DFT results

monoclinic Zn2Ge2Sb3P (C2, No. 5)
functional: GGA-PBEsol
shear modulus (Hill average): 32.50 GPa
Young's modulus (Hill average): 82.18 GPa
highest zone-centre vibration of the computed cell: 334.9 cm⁻¹
energy of mixing from ZnGeP2 and ZnGeSb2 in the I-42d structure: 21.84 meV/atom
Poisson's ratio (Hill average): 0.264
longitudinal speed of sound in a polycrystal: 4.322 km/s

monoclinic PbCdSn2S4 (C2/m, No. 12)
functional: PET-MAD-S 1.6 (machine-learned potential)
shear modulus (Hill average): 21.74 GPa
Young's modulus (Hill average): 55.33 GPa
highest zone-centre vibration of the computed cell: 245.9 cm⁻¹
Poisson's ratio (Hill average): 0.273
longitudinal speed of sound in a polycrystal: 3.456 km/s
transverse speed of sound in a polycrystal: 1.933 km/s